Computed values

clean Si<sub>0.5</sub>Ge<sub>0.5</sub>(100) with the p(2×2) buckled-dimer reconstruction, recoil ejection of Si from the surface, kick 25° from the outward normal at a random open azimuth to the Si atom, which has 3 Si-Ge bonds to the surface and lies 0.88 Å below the highest atom, 1.22 nm² cell at 0 K, one trajectory after a recoil of 6.818 eV by r2SCAN molecular dynamics => silicon height increase Δh at 93.01 fs 3.56 Å, silicon height increase Δh at 118.68 fs 4.03 Å